## Zr3Pd4Bi4 in I-42m
PET-OMAD-S (machine-learned potential) results
bulk modulus B_0: 91 GPa

## Cd4BeS2Se3 in Imm2, No. 44
PET-OMat-S (machine-learned potential) results
bulk modulus B_0: 52 GPa

## Cu4PtTa in F-43m, No. 216
DFT (PBEsol) results
bulk modulus B_0: 223 GPa

## Mo3Ti3Ge2Si in P-62m, No. 189
DFT (PBEsol) results
bulk modulus B_0: 188 GPa

## ZnAg2GeTe4 in I-42m, No. 121
DFT (PBEsol) results
bulk modulus B_0: 49 GPa

## Ba4N2HI in R-3m, No. 166
DFT (PBEsol) results
bulk modulus B_0: 38 GPa

## lithium aluminum disulfide (LiAlS2) in P3m1, No. 156
DFT (PBEsol) results
bulk modulus B_0: 64 GPa

## Zn3BeSTe3 in R3m, No. 160
DFT (PBEsol) results
bulk modulus B_0: 57 GPa

## In3AlSe6 in R3
MACE-MPA-0 (machine-learned potential) results
bulk modulus B_0: 58 GPa

## Nb3CN2 in Amm2, No. 38
HSE06 hybrid DFT results
bulk modulus B_0: 301 GPa

## In3AlSbN3 in Pmm2
PET-OMAD-S (machine-learned potential) results
bulk modulus B_0: 99 GPa

## Fe2LaSiP in I4mm, No. 107
SevenNet-l3i5 (machine-learned potential) results
bulk modulus B_0: 108 GPa

## AlRhPd2 in P4/mmm, No. 123
HSE06 hybrid DFT results
bulk modulus B_0: 198 GPa

## Nb2Ge3 in I4/mmm
PET-OMat-S (machine-learned potential) results
bulk modulus B_0: 133 GPa

## ordered La2GaSi1.5Ge1.5 in C2, No. 5
SevenNet-0 (machine-learned potential) results
remark: doubtful: it relaxed to a cell whose proportions differ from the given one's by over 8%
bulk modulus B_0: 69 GPa

## Pb2ZnSnTe4 in R-3m
DFT (PBEsol) results
bulk modulus B_0: 49 GPa

## Ga2Ni3Ba in P6/mmm, No. 191
DFT (PBEsol) results
bulk modulus B_0: 104 GPa

## SrAuF5 in P-1
DFT (PBEsol) results
bulk modulus B_0: 21 GPa

## Cu3AsTe2Se2 in C2, No. 5
DFT (PBEsol) results
bulk modulus B_0: 66 GPa

## Li6Cl2IBr3 in P1
PET-OMAD-S (machine-learned potential) results
bulk modulus B_0: 21 GPa

## Al5N3PAs in Imm2
DFT (PBEsol) results
bulk modulus B_0: 133 GPa

## Mo3NbS4Se2Te2 in P3m1, No. 156
r2SCAN+D3(BJ) results
bulk modulus B_0: 52 GPa

## Al2CdZn2Se6 in P1, No. 1
DFT (PBEsol) results
bulk modulus B_0: 41 GPa

## LiYRhBi in F-43m
DFT (PBEsol) results
bulk modulus B_0: 95 GPa